Simulation summary

Crystal & Space group & Case & Method & Result \\
\hline
TiNb$_{4}$O$_{5}$ & #123 & - & isotropic Eliashberg theory in PBEsol & T$_{c}$ (isotropic Migdal–Eliashberg) 0.5 K \\
In$_{7}$Se$_{2}$S$_{7}$ & #12 & - & r2SCAN+rVV10, from the optical spectrum & ω$_{p}$,intra 3.08 eV \\
K2Hf3O6(O2) & Pmmn & (001) surface & r²SCAN & ionization potential (IP) 3.7 eV \\
FeNiBe$_{2}$ & #123 & - & r²SCAN & E$_{f}$ -0.3 eV/atom \\
Sr6HoSc(BO3)6 & R-3 & - & r²SCAN & G-modulus 47 GPa; modulus of elasticity in tension 117 GPa \\
Mg$_{3}$NbN$_{3}$F & #47 & - & r²SCAN & calculated E$_{g}$ 0.0 eV \\
AgNbO3 & R3c & - & r²SCAN & E$_{f}$ -2.1 eV/atom \\
pyrochlore yttrium pyrogermanate & - & - & r²SCAN & incompressibility 216 GPa \\
Cs$_{4}$Te$_{2}$Se$_{3}$S(111) surface & #1 & - & r2SCAN+rVV10 & surface energy σ 0.3 J/m² \\
RuAsTe & #14 & - & r²SCAN & volume per atom 20 Å³ per atom \\
sulfur (S) & #148 & - & r²SCAN & ΔE (1st peak − 1st inflection point) 0.5 eV \\
La$_{2}$TiIr$_{4}$Si$_{3}$ & #115 & - & r²SCAN & lowest Grüneisen coefficient of Brillouin-zone-centre vibrations with frequencies exceeding 50 cm⁻¹ 1.43; mode Grüneisen parameter γ$_{i}$ for the highest zone-centre optical mode 1.84; dω/dP of the highest-frequency Γ-point mode 4.48 cm⁻¹ per GPa; maximum zone-center phonon frequency without the nonanalytic correction 413 cm^-1; Raman pressure coefficient ∂ω/∂p (highest-frequency Raman line) 4.48 cm⁻¹ per GPa; bulk modulus B under hydrostatic conditions 169 GPa \\